DFT results

| Crystal | System | Functional | Remark | Result |
|---|---|---|---|---|
| clean (110) face of GaAs | reaction H2S(g) → SH* + H* (dissociative adsorption; SH goes to the Ga atom and H to the As atom) at two bonded surface atoms (bare Ga and bare As), 1.35 nm² supercell | transition-state theory on rev-vdW-DF2//r2SCAN+rVV10 | r2SCAN+rVV10 missed its lab check on barriers | log10 of the rate of crossing the barrier in s⁻¹ (from the gas at 1 Torr, per free site, 400 °C) 0.4; log10 of the rate of crossing the barrier in s⁻¹ (from the gas at 1 Torr, per free site, 550 °C) 0.8; log10 of the rate of crossing the barrier in s⁻¹ (from the gas at 1 Torr, per free site, 700 °C) 1.1; log10 of the rate constant of crossing the barrier in s⁻¹ (from the adsorbed state, 400 °C) 6.1; log10 of the rate constant of crossing the barrier in s⁻¹ (from the adsorbed state, 550 °C) 7.4; log10 of the rate constant of crossing the barrier in s⁻¹ (from the adsorbed state, 700 °C) 8.3 |
| α-cristobalite SiO2(101) with 4.9 F per nm² | ligand transfer F* + SiF2Cl2 → Cl* + SiF3Cl, which hands Cl to a top Si atom (originally bonded to 3 O and 1 F), 1.63 nm² cell | transition-state theory on r2SCAN+rVV10 | this method missed its lab check on barriers | log10 of the rate of crossing the barrier in s⁻¹ (from the gas at 1 Torr, per free site, 150 °C) -19.5; log10 of the rate of crossing the barrier in s⁻¹ (from the gas at 1 Torr, per free site, 250 °C) -15.7; log10 of the rate of crossing the barrier in s⁻¹ (from the gas at 1 Torr, per free site, 350 °C) -13.0; log10 of the rate constant of crossing the barrier in s⁻¹ (from the adsorbed state, 150 °C) -11.9; log10 of the rate constant of crossing the barrier in s⁻¹ (from the adsorbed state, 250 °C) -7.4; log10 of the rate constant of crossing the barrier in s⁻¹ (from the adsorbed state, 350 °C) -4.4 |
| Si(110), with one H on each top Si atom | etch step (*Si)(*SiH)2Si• + CF3I(g) → (*Si)(*SiH)2SiI + CF3(g) (the dangling bond taking I from CF3I), 1.25 nm² cell | transition-state theory on r2SCAN+rVV10 | this method missed its lab check on barriers; a barrierless path may exist; semilocal DFT tends to lower or remove radicals' barriers; the saddle may be that of another motion | log10 of the rate of crossing the barrier in s⁻¹ (from the gas at 1 Torr, per free site, 25 °C) 4.2; log10 of the rate of crossing the barrier in s⁻¹ (from the gas at 1 Torr, per free site, 250 °C) 2.9; log10 of the rate of crossing the barrier in s⁻¹ (from the gas at 1 Torr, per free site, 600 °C) 2.4 |
| H-covered GaN(0001)-2×2 with N adatoms | reaction Zn(C2H5)2(g) + H* → ZnC2H5* + C2H6(g) (exchange with a surface group; the molecule's C atom bonds to the surface group's H atom, and the rest of the molecule stays on the surface) at a surface N adatom, 1.05 nm² cell | transition-state theory on RPBE//r2SCAN+rVV10 | not checked against measurements; a lower path may exist | log10 of the rate of crossing the barrier in s⁻¹ (from the gas at 1 Torr, per free site, 700 °C) -8.2; log10 of the rate of crossing the barrier in s⁻¹ (from the gas at 1 Torr, per free site, 900 °C) -6.4; log10 of the rate of crossing the barrier in s⁻¹ (from the gas at 1 Torr, per free site, 1100 °C) -5.1 |
| β-Si3N4(0001) with 6.0 NH2 and 6.0 NH per nm² | reaction N-AlMeCl* + N2H4 → N-AlCl(NHNH2)* + CH4 (co-reactant's ligand exchange; following N-H* + AlMe2Cl → N-AlMeCl* + CH4; the grafted Al is bonded to one N and two NH2 of the surface), 1.50 nm² cell | transition-state theory on rev-vdW-DF2//r2SCAN+rVV10 | r2SCAN+rVV10 missed its lab check on barriers | log10 of the rate of crossing the barrier in s⁻¹ (from the gas at 1 Torr, per free site, 100 °C) -9.5; log10 of the rate of crossing the barrier in s⁻¹ (from the gas at 1 Torr, per free site, 200 °C) -7.2; log10 of the rate of crossing the barrier in s⁻¹ (from the gas at 1 Torr, per free site, 300 °C) -5.7; log10 of the rate of crossing the barrier in s⁻¹ (from the gas at 1 Torr, per free site, 400 °C) -4.6; log10 of the rate constant of crossing the barrier in s⁻¹ (from the adsorbed state, 100 °C) -5.5; log10 of the rate constant of crossing the barrier in s⁻¹ (from the adsorbed state, 200 °C) -2.0 |
| 4H-SiC(11-20) (rest of the surface covered with H) | reaction SiCl3CH3(g) → SiCl2CH3* + Cl* (dissociative adsorption; SiCl2CH3 goes to the C atom and Cl to the Si atom) at two bonded surface atoms (bare Si and bare C), cell area 1.07 nm² | transition-state theory on HSE06-D3(BJ)//r2SCAN+rVV10 with a ωB97M-V cluster correction | r2SCAN+rVV10 missed its lab check on barriers | log10 of the rate of crossing the barrier in s⁻¹ (from the gas at 1 Torr, per free site, 1100 °C) 1.1; log10 of the rate of crossing the barrier in s⁻¹ (from the gas at 1 Torr, per free site, 1350 °C) 1.1; log10 of the rate of crossing the barrier in s⁻¹ (from the gas at 1 Torr, per free site, 1600 °C) 1.1; log10 of the rate constant of crossing the barrier in s⁻¹ (from the adsorbed state, 1100 °C) 9.6; log10 of the rate constant of crossing the barrier in s⁻¹ (from the adsorbed state, 1350 °C) 9.9; log10 of the rate constant of crossing the barrier in s⁻¹ (from the adsorbed state, 1600 °C) 10.1 |
| amorphous HfO2 film surface carrying 6.7 fluorine atoms per nm² | ligand transfer F* + GeCl4 → Cl* + GeFCl3, which hands Cl to a top Hf atom (originally bonded to 5 F and 1 O), 1.19 nm² supercell | transition-state theory on rev-vdW-DF2//r2SCAN+rVV10 | r2SCAN+rVV10 missed its lab check on barriers; one patch of a glass that a learned potential made; the barrier may be largely the molecule's release from another site; the products lie above the transition state; the surface is metastable, as it has a lower form | log10 of the rate of crossing the barrier in s⁻¹ (from the gas at 1 Torr, per free site, 150 °C) -4.0; log10 of the rate of crossing the barrier in s⁻¹ (from the gas at 1 Torr, per free site, 250 °C) -3.2; log10 of the rate of crossing the barrier in s⁻¹ (from the gas at 1 Torr, per free site, 350 °C) -2.6; log10 of the rate constant of crossing the barrier in s⁻¹ (from the adsorbed state, 150 °C) 1.6; log10 of the rate constant of crossing the barrier in s⁻¹ (from the adsorbed state, 250 °C) 3.5; log10 of the rate constant of crossing the barrier in s⁻¹ (from the adsorbed state, 350 °C) 4.8 |
| H-covered Si0.5Ge0.5(100) surface (2×1, 1 H on each dimer atom) | etch step (*Ge)2(*SiH)Ge• + SF4(g) → (*Ge)2(*SiH)GeF + SF3(g) (the dangling bond taking F from SF4), cell area 1.22 nm² | transition-state theory on rev-vdW-DF2//r2SCAN+rVV10 | r2SCAN+rVV10 missed its lab check on barriers; one random arrangement of the alloy; semilocal DFT tends to lower or remove radicals' barriers | log10 of the rate of crossing the barrier in s⁻¹ (from the gas at 1 Torr, per free site, 25 °C) 3.3; log10 of the rate of crossing the barrier in s⁻¹ (from the gas at 1 Torr, per free site, 250 °C) 2.7; log10 of the rate of crossing the barrier in s⁻¹ (from the gas at 1 Torr, per free site, 600 °C) 2.6; log10 of the rate constant of crossing the barrier in s⁻¹ (from the adsorbed state, 25 °C) 7.2; log10 of the rate constant of crossing the barrier in s⁻¹ (from the adsorbed state, 250 °C) 9.7; log10 of the rate constant of crossing the barrier in s⁻¹ (from the adsorbed state, 600 °C) 11.0 |
| bare amorphous Al2O3 | etch step Cl2(g) → Cl (on 1 Al) + Cl (on 1 O), with the surface's Al-O formed (Cl2 breaking its Cl-Cl bond), 1.11 nm² cell | transition-state theory on RPBE//r2SCAN+rVV10 | not checked against measurements; one patch of a glass that a learned potential made | log10 of the rate of crossing the barrier in s⁻¹ (from the gas at 1 Torr, per free site, 25 °C) -9.7; log10 of the rate of crossing the barrier in s⁻¹ (from the gas at 1 Torr, per free site, 250 °C) -4.7; log10 of the rate of crossing the barrier in s⁻¹ (from the gas at 1 Torr, per free site, 600 °C) -1.9; log10 of the rate constant of crossing the barrier in s⁻¹ (from the adsorbed state, 25 °C) -3.8; log10 of the rate constant of crossing the barrier in s⁻¹ (from the adsorbed state, 250 °C) 3.1; log10 of the rate constant of crossing the barrier in s⁻¹ (from the adsorbed state, 600 °C) 6.8 |
| Ge(111), with one H on each top Ge atom | etch step (*Ge)GeH2(OH) + HF(g) → *GeH + GeH2F(OH)(g) (HF breaking the last Ge-Ge back bond), 1.25 nm² cell | transition-state theory on HSE06-D3(BJ)//r2SCAN+rVV10 with a ωB97M-V cluster correction | r2SCAN+rVV10 missed its lab check on barriers | log10 of the rate of crossing the barrier in s⁻¹ (from the gas at 1 Torr, per free site, 25 °C) -24.6; log10 of the rate of crossing the barrier in s⁻¹ (from the gas at 1 Torr, per free site, 250 °C) -12.8; log10 of the rate of crossing the barrier in s⁻¹ (from the gas at 1 Torr, per free site, 600 °C) -6.4; log10 of the rate constant of crossing the barrier in s⁻¹ (from the adsorbed state, 25 °C) -22.6; log10 of the rate constant of crossing the barrier in s⁻¹ (from the adsorbed state, 250 °C) -7.6; log10 of the rate constant of crossing the barrier in s⁻¹ (from the adsorbed state, 600 °C) 0.4 |
| InN (0001) surface, 2×2, In adatoms, otherwise adsorbate-free | reaction PH3(g) → PH2* + H* (dissociative adsorption; PH2 goes to the In rest atom and H to the In adatom) at an adatom and the nearest rest atom (bare In and bare In), 1.30 nm² supercell | transition-state theory on RPBE//r2SCAN+rVV10 | r2SCAN+rVV10 missed its lab check on barriers; its electronic state is in doubt | log10 of the rate of crossing the barrier in s⁻¹ (from the gas at 1 Torr, per free site, 400 °C) -1.0; log10 of the rate of crossing the barrier in s⁻¹ (from the gas at 1 Torr, per free site, 550 °C) -0.3; log10 of the rate of crossing the barrier in s⁻¹ (from the gas at 1 Torr, per free site, 700 °C) 0.1 |